DFT results

PBEsol+DMFT gives Ti3Si4 [No. 139] (lattice fixed to that of W3Si4) a largest lasting moment of a d shell in the paramagnet of 0.203 μB, a largest instantaneous moment of a d shell of 1.652 μB and a mass enhancement of the quasiparticles of 1.158.
PBEsol+DMFT predicts that Mg2Ti3 [No. 166] (-2.4% biaxial strain parallel to (0001)) has a largest lasting moment of a d shell in the paramagnet of 0.619 μB, a largest instantaneous moment of a d shell of 1.836 μB and a mass enhancement of the quasiparticles of 1.478.
PBEsol+DMFT gives Ga2Mn2YC [No. 123] (-1% uniaxial strain parallel to [100]) a largest lasting moment of a d shell in the paramagnet of 1.378 μB, a largest instantaneous moment of a d shell of 2.358 μB and a mass enhancement of the quasiparticles of 2.764.
PBEsol+DMFT gives CoTeI [No. 59] (at 1 GPa) a largest lasting moment of a d shell in the paramagnet of 0.194 μB, a largest instantaneous moment of a d shell of 1.350 μB and a mass enhancement of the quasiparticles of 1.524.